Calculated properties

rhombohedral KBa3Cu3P3 (potassium barium copper phosphide) [No. 160] was studied in r2SCAN+rVV10, where its compression modulus equals 32 GPa.
Within r²SCAN, tetragonal Ca39RuO40 (calcium ruthenium oxide) [No. 83] is found to have a compression modulus of 119 GPa.